formula  space group  system  method  remark  surface energy γ [J m⁻²]
tin selenide (Sn₂Se₃)  R-3c  (0001) slab, 13.0-Å-thick slab  r2SCAN+D3(BJ)  doubtful: it includes the strain energy of another functional's geometry  0.16
EuC2  I4/mmm  (100) surface, 5.7 Å film  DFT-HSE06  doubtful: it includes the strain energy of another functional's geometry  0.94
Sc3GeTe2  Fddd  (001) surface, 6.0 Å film  DFT-HSE06  doubtful: it includes the strain energy of another functional's geometry  1.42
intermetallic Au₃Ag₅  I-4m2  (100) slab, 4.1-Å-thick slab  HISS  doubtful: it includes the strain energy of another functional's geometry  0.97